Calculated properties

LuSiTi (P4/nmm), lattice parameters set to LuTiGe values | r²SCAN | electronic DOS in a window of about ±0.2 eV centered on the Fermi energy 0.791 states/eV per atom | orientationally averaged unscreened plasma frequency 2.674 eV | unscreened plasma energy in the basal plane 2.964 eV | intraband plasma energy for polarisation parallel to the c axis 1.972 eV | orientation-averaged ρλ product 20.86 10⁻¹⁶ Ω m² | in-plane ρλ product 17.10 10⁻¹⁶ Ω m²